With HSE06 ΔSCF, we obtain for a Si atom (bonded to 4 N at 1.74 to 1.91 Å; 4.0 Å from the defect's centre; 2.2 Å into the amorphous Si3N4 from the interface at the Ga face (0001) of GaN) at a Ga dangling bond (backed by three N) (charge +1; 1.1 Å into the GaN from the interface at the Ga face (0001) of GaN) in a stack of Si3N4 on the polar planes of GaN (remark: atoms' shifts narrowly missed their lab check; one small model of the interface; the frozen core made Si's shifts 12% too large in test molecules) a Si 2p BE shift vs. the same atom without the defect of 0.33 eV. With ωB97M-V/SMD//B3LYP-D4, we obtain for the second transition state in the aqueous cleavage of the Si-Si bond of Si(OH)3-SiH3 (a cluster model of silicon) by HF (6 further explicit waters, etchant at 1 mol/L, associative path; at this point: Si-Si breaks and H transfer) a Si-Si WBO (bond to leaving group) of 0.22, a central Si atomic charge (IAO) of 1.92 e and an IAO atomic charge on the departing Si atom of -0.28 e. Calculations on an O atom (bonded to 2 In and 2 Zn; 3.20 Å from the defect) at interstitial H (charge +1; as a hydroxyl; nearest metals Ga at 2.4 Å, Zn at 2.5 Å, In at 2.5 Å, Zn at 2.7 Å and In at 2.7 Å) in amorphous indium gallium zinc oxide with an atomic ratio of In:Ga:Zn = 4:2:3 with DFT (r2SCAN) (remark: not checked against measurements; a learned potential made the glass; without the cell's charged background, about 0.2 eV higher per unit of positive charge; with the core hole its sign may differ) yield an O 1s XPS binding energy shift (initial-state approximation) referenced to the mean of all O sites in the defect-free film of 0.39 eV and an initial-state ΔBE(O 1s) vs. the same atom without the defect of 0.07 eV. Calculations on a vacancy of O next to interstitial H in HfSiO4 (space group I41/amd) (charge -1, C1 symmetry) with HSE06 at r2SCAN's lattice yield a length of the shortest H–Hf bond at the defect center of 1.907 angstrom. With optB88-vdW//rev-vdW-DF2, we obtain for the reaction Rh(Me-amd)(CO)2(g) + [Al(CH3)2Cl]2(g) + 2 H2(g) → RhAl(s) + Al(Me-amd)Cl2(g) + 2 CO(g) + 4 CH4(g) (Me-amd: N,N'-dimethylacetamidinate) (remark: this method missed its lab check, putting depositions too far uphill) an electronic energy change of the reaction, ΔE of -3.67 eV, a Gibbs free energy of reaction at 200 °C and 1 bar partial pressure of each gas of -5.21 eV, a Gibbs free energy of reaction at 300 °C and 1 bar partial pressure of each gas of -5.56 eV and a Gibbs free energy of reaction at 400 °C and 1 bar partial pressure of each gas of -5.90 eV. Calculations on an N atom (in a molecule with no bond to the surface; bonded to 2 C and Hf; one of 4 alike) of intact adsorbed Hf(NEtMe)4 on amorphous SiO2 surface at a coverage of 4.1 Si-CH3 groups per nm² (coverage 0.69 per nm²) with PBEsol ΔSCF on r2SCAN+rVV10 geometries (remark: its lab check passed, but had no case like this; one small patch, and a learned potential made the glass) yield a binding energy Eb of the nitrogen 1s level with respect to the vacuum level of the surface without adsorbates (calibrated to one measured line) of 402.23 eV. Calculations on the etch step *HfF4 + HCl(g) → *HfF4-Cl + H (on 1 O) (HCl splitting its H-Cl bond) on amorphous HfO2 with 6.7 F per nm² (at a site where one Hf atom starts bonded to O at 1.96, O at 2.03, O at 2.03, F at 2.16, F at 2.18, F at 2.25, F at 2.43 Å, 1.19 nm² cell) with HSE06-D3(BJ)//r2SCAN+rVV10 (remark: not checked against measurements; one patch of a glass that a learned potential made; one site of one small amorphous model; the surface is metastable, as it has a lower form) yield an adsorption energy before reaction (negative if bound) of -0.70 eV. Calculations on the reaction N-H* + Hf(MeCp)2Me(OMe) → N-Hf(MeCp)2(OMe)* + CH4 (Hf(MeCp)2Me(OMe) = methoxo(methyl)bis(methylcyclopentadienyl)hafnium) on amorphous Si3N4, surface groups: 4.3 NH2/nm² + 4.3 NH/nm² (1.16 nm² cell) with optB88-vdW//r2SCAN+rVV10 (remark: not checked against measurements; its edge-sharing tetrahedra may be unusually reactive; one patch of a glass that a learned potential made; the slab has a lower form) yield a ΔE, separated reactants → adsorbed products of -2.37 eV, an overall reaction energy, separated reactants to separated products of -2.14 eV and a byproduct desorption energy, E_des of 0.22 eV. Calculations on the polar Pca2₁ phase of Hf0.5Zr0.5O2 with 6.25 cat.% Ti (clamped to the polar phase's (111) plane at 0% biaxial strain, in its own lowest orientation, one quasi-random Hf15Zr15Ti2O64 cell) with HSE06 on r2SCAN+rVV10 geometries (remark: not checked against measurements) yield a computed E_gap (counting any defect levels) of 4.68 eV. With optB88-vdW on rev-vdW-DF2 geometries, we obtain for an ordered monolayer of the thiol C2H6S (R-SH → RS* + ½ H2, R = ethyl) on Ta(110) (clean surface) (3.72 molecules per nm², 2 per cell) (remark: not checked against measurements; noisy by about 0.05 eV) a work function of the bare surface of 4.99 eV. With optB88-vdW//rev-vdW-DF2, we obtain for the reaction AlH2(Me-amd)* → AlH(Me-amd)* + H* on Al/Ir-terminated IrAl(110) (Me-amd: N,N'-dimethylacetamidinate) (remark: the same calculation in rev-vdW-DF2 missed its lab check; a bond is so stretched that an adsorbate may be little more than its pieces) an Ea from the adsorbed reactant of 0.18 eV. With rev-vdW-DF2, we obtain for migration of the H atom deeper into RuAl at its Al-terminated (100) surface (1.4 H atoms/nm², from its most stable site up to 2.15 Å deep to that 2.15 to 4.3 Å deep) (remark: not checked against measurements; has an imaginary mode, so a lower structure may lie near) a ZPE-uncorrected overall barrier of 0.18 eV, a zero-point energy correction to the barrier of 0.05 eV and a preexponential factor A at 300 °C of 1.7e+11 s⁻¹.